Computed values

- monoclinic aluminum niobate, native Nb interstitial: DD-RSH-CAM transition level ε(2+/1+) measured from the VBM 4.85 eV, transition level ε(2+/1+) measured down from the CBM 1.38 eV, transition level ε(1+/0) measured from the VBM 5.12 eV, transition level ε(1+/0) measured down from the CBM 1.11 eV
- double perovskite Ba2CoO6W, neutral vacant Ba site, Ba-rich conditions: r2SCAN+U net moment change 0.0 Bohr magnetons